First-principles data

According to DFT-r2SCAN, a Ga atom (bonded to 4 O; 3.12 Å from the defect) at an O vacancy holding one H (charge +1; as H on metal; the missing O was bonded to 2 Ga and 1 Zn; nearest metals Ga at 1.8 Å, Zn at 2.3 Å, Ga at 2.3 Å, Zn at 3.1 Å and Ga at 3.1 Å) in amorphous multicomponent oxide with In, Ga and Zn cations in a mole ratio of 1:3:6 (remark: not checked against measurements; a learned potential made the glass; without the cell's charged background, about 0.2 eV higher per unit of positive charge; with the core hole its sign may differ) has an initial-state Ga 1s binding-energy shift (relative to its element's mean in the defect-free film) of 0.56 eV and an initial-state Ga 1s binding-energy shift (relative to the same atom without the defect) of 0.05 eV.